{"compound": "ZnO:Be (rock salt, 1 Be_Zn in 16 f.u.)", "system": "stress-free R3m crystal, a ≤ b ≤ c along the pseudocubic cell edges", "method": "PBEsol on r²SCAN+rVV10 geometries", "remark": "not checked against measurements", "mean Born effective charge Z*aa of O [e]": -2.36, "average Z*bb(O) [e]": -2.36, "mean oxygen Born dynamical charge along c [e]": -2.36}
{"compound": "β-ZrF4(100) plus one ZrF4 formula unit", "system": "ligand transfer F* + TiCl4 → Cl* + TiFCl3, which hands Cl to the added Zr atom (originally bonded to 6 F), surface area of 1.54 nm² per cell", "method": "rev-vdW-DF2//r²SCAN+rVV10", "remark": "r2SCAN+rVV10 missed its lab check on barriers; a higher saddle may lie on the way; a lower path may exist; the saddle may be that of another motion", "barrier height measured from the initial state of the reaction path [eV]": 0.14, "transition state energy with respect to the separated reactants [eV]": -0.49, "reverse reaction barrier with the products still adsorbed [eV]": 0.15}
{"compound": "glassy Al2SiO5", "system": "reaction Al-O + H2 → Al-H + H-O of one molecule with one Al-O bond, at a typical 1.76 Å bond making Al–O–Al angles of 114° and 128°, target Al bonded to 4 O, leaving O to 3 Al", "method": "r²SCAN+rVV10", "remark": "barely checked against measurements; a learned potential made the glass; probably about 0.2 eV too low, to judge by coupled cluster on molecules; the search is unsure in glasses with a metal; the attacked bond doesn't fully break; a higher saddle may lie on the way", "TS energy (relative to the isolated molecule and bare glass) [eV]": 2.53, "barrier height from the molecule's lowest-energy configuration adjacent to the bond [eV]": 2.55}
{"compound": "product complex of the gas-phase protolysis Ni(EtCp)2 + CH3OH → Ni(CH3O)(EtCp) + EtCpH", "system": "triplet; EtCpH: 1-ethylcyclopentadiene", "method": "r²SCAN-D4//ωB97X-D3(BJ)", "remark": "not checked against measurements", "relative enthalpy at 298 K (vs. separated reactants) [kJ/mol]": 45.5}
{"compound": "Br-substituted hydroxylated rutile SnO2(110) (4.7 terminal and 4.7 bridge-bonded OH per nm², 4.7 OH per nm² replaced by Br)", "system": "reaction OH(surface) + 1/2 Br2(g) → Br(surface) + 1/2 O2(g) + 1/2 H2(g), surface area of 1.29 nm² per cell", "method": "RPBE//r²SCAN+rVV10", "remark": "not checked against measurements; sensitive to the slab's thickness", "integral reaction energy at this coverage, averaged from zero coverage [eV]": 1.74}
{"compound": "orthorhombic strontium bismuth tantalate", "space_group": "Cmc2_1", "system": "W_Sr", "method": "DFT-HSE06", "shortest W–O bond length, q = +1 [Å]": 2.06, "off-centre displacement of the W atom at charge +1 [Å]": 1.12}
{"compound": "wurtzite aluminum nitride", "system": "Ga_Al-V_Al associate, total magnetization (μB): 2 for q = +1, 3 for q = 0", "method": "DD-r²SCAN", "remark": "may be a broken-symmetry spin state; such values missed their lab check", "full width at half maximum of the emission band at 0 K for hole capture at charge 0 [eV]": 0.53}
{"compound": "α-cristobalite SiO2(101) with 4.9 single silanols per nm²", "system": "band of the antisymmetric C-H stretch of CH3 bonded to Si (6 modes per cell) at the reacting site before the step O-SiMe3* + ZrCp(NMe2)3 → O-Zr(C5H5)(NMe2)2* + SiMe3(NMe2) (earlier: SiMe3(NMe2) binds at O-H and loses NMe2 as HNMe2), 1.6 nm² cell", "method": "DFT-PBEsol", "remark": "such values missed their lab check in r2SCAN+rVV10", "intensity-weighted centroid of the harmonic frequencies [cm⁻¹]": 3036}